Calculated properties

| formula | space group | case | experiment | theory | result |
|---|---|---|---|---|---|
| magnesium tetraboride | #62 | - | density = 2.495 g/cm³ (pycnometry) | r2SCAN+rVV10 | mass per unit volume 2.53 g cm⁻³; E_hull (compound itself excluded from the hull) -3 meV per atom; E_coh per atom 5.58 eV per atom |
| rubidium metatitanate | #64 | - | - | r2SCAN meta-GGA | total (electronic + ionic) dielectric constant ε_0 for screening of a point charge 7.7 |
| LiLaSb | #187 | - | - | r2SCAN+rVV10 | ΔE_f -1.09 eV per atom |
| LiPd6Pb | P63/mmc | (0001) surface | - | the study of adsorption in BEEF-vdW (on RPBE's structures) | BEEF-vdW ensemble spread of the C* binding energy 0.41 eV; Bayesian error estimate for the CH3 adsorption energy (BEEF-vdW) 0.19 eV; BEEF-vdW ensemble uncertainty in the adsorption energy difference between C and CH3 0.40 eV |
| Mg2Zr3TiC2 | R3m | (0001) surface, sites: 1 | - | RPA, on RPBE's structures | H adsorption energy (RPA) -1.37 eV; RPA adsorption energy of OH -2.78 eV; atomic hydrogen adsorption energy minus OH adsorption energy within the random-phase approximation (RPA) 1.41 eV |
| CrPd5PtTe2 | #107 | - | - | r2SCAN meta-GGA | shear modulus 35 GPa; Young's modulus E 95 GPa |
| NaV6Se8 | #148 | - | - | r2SCAN+rVV10 | volume 20.4 Å3/atom |
| (211)-oriented La3Pd6Al2 surface | #229 | - | - | r2SCAN meta-GGA | surface formation energy 1.30 J/m² |
| SmLuO3 | #62 | - | - | r2SCAN meta-GGA | volume 13.9 Å3/atom |
| Ta3Sn | Pm-3n | (111) surface | - | r2SCAN+rVV10 | WF 4.18 eV |
| 2H-copper(I) aluminate | #194 | - | - | r2SCAN meta-GGA | ΔE_f -2.29 eV per atom |
| TiNb12Sn3 | Pmmm | compare: mixture | - | RPBE | volume V from the Hammer–Hansen–Nørskov functional (RPBE) 18.95 Å3/atom; energy of formation E_f at the RPBE level -0.132 eV per atom |